DFT results

Al-doped m-ZrO2 (P21/c, 12.5% cation substitution, charge-compensating vacancies at 3.12% of O sites, dopants sequentially filling neighboring cation planes normal to the polar-phase b axis), stress-free, Zr28Al4O62 cell / DFT (r2SCAN) (remark: not checked against measurements; the monoclinic phase is strongly distorted) / ⟨ε∞⟩: 4.58
bare TiN(100) surface, surface N atom (bonded to 5 Ti, and to Mo of the adsorbate; 0.1 Å below the adsorbate-free surface's top heavy atom) beside intact adsorbed MoO2Cl2, coverage 0.86 per nm² / r²SCAN ΔSCF on r²SCAN+rVV10 geometries (remark: its lab check passed, but had no case like this) / N 1s BE (vs. EF, one-point calibration to experiment): 397.86 eV / N 1s core-level shift with respect to the substrate line: 0.64 eV / initial-state component of the N 1s binding energy shift with respect to the substrate line: 0.65 eV / final-state (screening) contribution to the N 1s binding energy shift from the substrate line: -0.01 eV
Si(100)(2×1) with two I atoms per dimer (one on each Si), etch step (*Si)2(*SiI)SiI + I2(g) → (*Si)(*SiI)SiI2 + *SiI (I2 breaking the Si-Si back bond), 1.18 nm² cell / transition-state theory on RPBE//r²SCAN+rVV10 (remark: r2SCAN+rVV10 missed its lab check on barriers; a higher saddle may lie on the way; a lower path may exist; includes the strain of a crowded layer) / log10(r/s⁻¹) for barrier crossing per vacant site from the gas at 1 Torr and 25 °C: -66.8 / log10(r/s⁻¹) for barrier crossing per vacant site from the gas at 1 Torr and 250 °C: -37.6 / log10(r/s⁻¹) for barrier crossing per vacant site from the gas at 1 Torr and 600 °C: -21.9
gas-phase dissociation Mn(MeCp) → Mn + MeCp / PBE0-D3(BJ)//ωB97X-D3(BJ) (remark: not checked against measurements) / bond dissociation energy (BDE) at 0 K: 2.47 eV
a-SiO2 (4.1 OH/nm²), reaction O-[C6H15Si]* + Ru(EtCp)2 → O-Ru(EtCp)* + [C6H15Si]EtCp (Ru(EtCp)2 = bis(ethylcyclopentadienyl)ruthenium) at a full inhibitor layer of butyl(dimethylamino)dimethylsilane (bound by SiMe2(nBu)(NMe2) + H* → SiC6H15* + C2H7N; 2.1 per nm²), less one molecule per cell,, 1.45 nm² cell / r²SCAN+rVV10 (remark: not checked against measurements; one patch of a glass that a learned potential made; the slab has a lower form) / E(adsorbed products) − E(separated reactants): 2.36 eV / E(separated products) − E(separated reactants): 3.42 eV
amorphous InGaZnO4 (cooled at 270 K/ps), In atom (bonded to 5 O and 1 H; to 5 O without the defect; 1.88 Å from the defect) at interstitial H (charge -1; as H on metal; nearest metals Zn at 1.6 Å, In at 1.9 Å, Zn at 2.9 Å, In at 3.1 Å and Ga at 3.2 Å) / HSE06 on r²SCAN geometries (remark: such values missed their lab check, which had only other elements; a learned potential made the glass; usually not the lowest form at this charge) / QCC C_Q for In-115: -229 MHz
a-In-Ga-O (In:Ga = 1:1) containing an O_i defect, mean over sites / DFT (r2SCAN) (remark: a learned potential made the glass; not checked against measurements, and a related check on crystals missed) / (2-/0) transition level above the valence band: 0.79 eV
TaN [P-6m2, no. 187], interstitial aluminum diffusion / DFT (r2SCAN) / Bader charge of Al in the lowest-energy configuration: 1.54 e / Al magnetic moment in the lowest-energy configuration: 0.0 μB / relaxation volume Ω_rel of the lowest-energy state: 15.0 Å³ / nearest aluminum-nitrogen separation in the lowest-energy state: 1.80 Å
Al(111) bearing 8.2 terrace H per nm², etch step *AlH + *H → AlH2(g) (the Al is an adatom, and takes H from the terrace), 1.10 nm² cell / r²SCAN+rVV10 / zero-point correction to the activation barrier: -0.06 eV
the reaction HCl* → Cl* + H* on Si-terminated tetragonal MoSi2(112) precovered with 8.1 Cl per nm², 1.24 nm² cell / rev-vdW-DF2 (remark: this method missed its lab check on clean surfaces' barriers; the layer has a lower arrangement that the search missed; the surface itself rearranges; counts from the reactant's rearranged layer; the top may be too high, as its layer is in a higher form than the reactant's; may include a further rebuilding of the surface) / apparent activation energy relative to the gas-phase reactant: 0.66 eV / transition-state destabilisation relative to the clean surface, both energies referenced to the gas (positive = less stable): 0.72 eV
SiCl3I_ads → SiCl2I_ads + Cl_ads on silicon-terminated NbSi2(10-12) / rev-vdW-DF2 (remark: not checked against measurements) / reaction energy with each species adsorbed separately: -1.40 eV
hafnon (HfSiO4), oxygen divacancy, charge -1, spin 1/2, about C1 symmetry / DD-PBE0 on HSE06 geometries (remark: this charge is never the stable one) / sum of Hf atomic spin populations: 0.54 electrons / sum of O atomic spin populations: 0.26 electrons / sum of Si atomic spin populations: 0.20 electrons
C15 ZrNi2, r2SCAN structure / HSE06 + Boltzmann transport with a constant mean free path (remark: the same calculation in r2SCAN missed its lab check; the lattice has imaginary phonons at 295 K in one or more functionals; the mean Hall coefficient's sign depends on the scattering that is assumed) / nH(295 K) from the magnitude of the mean Hall coefficient: 7.50 ×10²² cm⁻³ / Hall-effect mobility at 295 K per nm of carrier mean free path: 0.625 cm2/V·s
Zn-doped monoclinic ZrO2 (P21/c) with Zn on 3.12% of cation sites and charge-compensating vacancies on 1.56% of O sites, clamped to the polar phase's (001) plane at -2% biaxial strain, in its own lowest orientation, one quasi-random Zr31ZnO63 cell / r²SCAN+rVV10 (remark: not checked against measurements) / smallest pseudocubic lattice constant: 4.957 Å / length of the middle pseudocubic axis: 5.158 Å / long-axis lattice parameter of the pseudocubic cell: 5.367 Å
V2N [P-31m, no. 162], H bound to the V vacancy, H next to 5 V and 2 N / DFT (r2SCAN) (remark: not checked against measurements) / ZPE-uncorrected E_bind(H_i–vacancy) with attraction taken as positive: 0.19 eV / E_bind(H_i–vacancy) incl. ZPE (attraction positive): 0.18 eV
aqueous conversion of [Cu(N2H4)(H2O)5]²⁺ (octahedral, doublet, ligand bound by 1 amine N) to [Cu(N2H4)(H2O)4]²⁺ (square pyramidal, doublet, ligand bound by 1 amine N), balanced by liquid water; ligand, in any protonation state: hydrazine / ωB97M-V/SMD//B3LYP-D4 with 12 explicit outer waters and a learned potential's vibrations (remark: not checked against measurements; unsure by about 10 kJ/mol) / ΔG° at 25 °C: 13.0 kJ mol⁻¹
(10-10)-oriented Ni2Al3 surface [P-3m1, no. 164], outer planes as cut: AlNi/AlNi/Al/AlNi at depths of 0.0/1.2/2.3/3.5 Å, axes: 4.0 × 4.0 × 4.9 Å / optB88-vdW//rev-vdW-DF2 (remark: not checked against measurements) / E_surf (at mid-range chemical potentials): 2.06 J/m²
4H-SiC (P63mc) at a substitutional Ga doping level of 7.6×10²⁰/cm³ (1.56% of C lattice sites), periodic array of neutral dopants, site beside 4 Si (hexagonal), at the undoped r2SCAN lattice, site symmetry 3m, no spin-orbit coupling / LAK on r²SCAN geometries (remark: not checked against measurements; another form is close in energy, and other methods may prefer it) / valence-band shift ΔEv relative to the undoped crystal, aligned at the host cores: -0.123 eV / unfolded weight at the valence band edge Ev: 79 % / proportion of the VBM wavefunction residing on Ga: 1.2 % / minority-minus-majority spin splitting of the valence band maximum (VBM): 0.019 eV / dopant-induced CB edge shift (host-core reference): -0.009 eV / Bloch character retained by the conduction band edge: 97 %
the reaction AlH2Cl* → AlH2* + Cl* on Al-terminated RuAl(100) / optB88-vdW//rev-vdW-DF2 (remark: this method puts whole depositions too far uphill) / reaction energy with each species adsorbed separately: 0.18 eV
amorphous-phase Hf2Si2O5N2, reaction Si-O + H2O → Si-OH + H-O of one molecule with one Si-O bond, at one 1.59 Å bond picked as typical, with the attacked Si bonded to 3 O and 1 N, and the leaving O to 2 Si at an angle of 171° to the bond / r²SCAN+rVV10 (remark: this method missed its lab check on reaction energies; a learned potential made the glass; other bonds change too; the search is unsure in glasses with a metal; the attacked bond doesn't fully break) / ΔrG at 25 °C and gas partial pressures of 1 bar each: 1.28 eV / ΔrG at 400 °C and gas partial pressures of 1 bar each: 1.93 eV / ΔrG at 900 °C and gas partial pressures of 1 bar each: 2.75 eV
the reaction cyclo[C(CH3)(O)CHCHCHCH]* → CH3C(O)CHCHCHCH* on Ir(211) / RPBE//rev-vdW-DF2 / reaction barrier measured from the adsorbed reactant: 1.18 eV
Sn-alloyed anatase TiO2 with 1 Sn on the Ti sublattice per 8 formula units, (001) film at -2% biaxial strain, space group P-42m / DFT-PBEsol (remark: not checked against measurements) / strain energy with respect to the stress-free structure: 23.3 meV per formula unit / average in-plane stress σ_avg (> 0 for tension): -5.3 GPa
amorphous In-Ga-Zn oxide (In:Ga:Zn = 2:1:1), O atom (bonded to 1 In, 1 Ga and 1 Zn; 3.05 Å from the defect) at interstitial H (charge -1; as H on metal; nearest metals Zn at 1.5 Å, Ga at 2.1 Å, In at 2.6 Å, In at 3.2 Å and Ga at 3.5 Å) / DFT (r2SCAN) (remark: such values missed their lab check; a learned potential made the glass; usually not the lowest form at this charge) / C_Q(¹⁷O): 3.91 MHz / EFG asymmetry parameter η: 0.77
hydrogenated amorphous silicon carbide (SiC:H) with 42% H (modelled as Si40C44H60), one CO molecule, at one cell's lowest site, centred 2.43 Å from the nearest atom of the undisturbed glass, closest contact C to H 2.40 Å / PBE0-D3(BJ) on r²SCAN+rVV10 geometries (remark: not checked against measurements; the glass is a bond-switching model; for the intact gas, which may also react with the glass) / dissolution energy (referenced to the free gas, negative if favorable): -0.24 eV